Simulation summary

At the r2SCAN+rVV10 level, Cs2Cu2AuBr6 in C2/m shows a formation energy per atom of -0.93 eV per atom. At the r2SCAN shifted to the HSE06 gap level, BaCu₂(AsO₄)₂ in P-1, triclinic shows a direct optical absorption onset E_onset at 1 μm⁻¹ of 4.08 eV, a theoretical absorption threshold measured from the band-gap energy of 0.00 eV, a direct optical absorption onset E_onset at 10 μm⁻¹ of 4.13 eV, a direct absorption coefficient at 589 nm of 0.00 per μm and a η_max of an ideal 0.5 μm thick solar cell (direct transitions only) of 0.0 %. At the r²SCAN level, YScAl2 in Fm-3m shows a cell volume per atom of 21.2 Å³/atom. At the r²SCAN level, MoPt2 in I4/mmm shows a lightness (L*) of 84, a CIE 1976 a* coordinate of 0.00, a b* value of 5 and a CIELAB chroma of 5. According to r²SCAN, Mg₈Ni₂In₃ in Cmmm, orthorhombic has a DOS(EF) of 0.37 per eV per atom. According to r2SCAN+U, Nd₅V₂O₁₂ in P-1, triclinic has a formation energy per atom of -3.37 eV per atom. According to r²SCAN, Mn₄Co₃ in R-3, rhombohedral has a magnetic moment per atom of 1.87 Bohr magnetons per atom. According to r²SCAN, CuInF6 in R-3 has a mh* (ab plane) of 19 m_e. At the r²SCAN level, MgIr₄ZnGa₂ in P4/mmm, tetragonal shows a ⟨ε2^inter⟩ (800–2500 nm) of 14. At the r2SCAN+rVV10 level, C₁₂H₂₄MgO₂ in P-1, triclinic shows a bulk modulus K of 13 GPa. At the r2SCAN+U level, Bi₁₂FeO₂₀ in I222, orthorhombic shows a theoretical band gap of 0.82 eV. At the r²SCAN level, BaCaRu₂Si₂ in P4mm, tetragonal shows a theoretical band gap of 0.00 eV.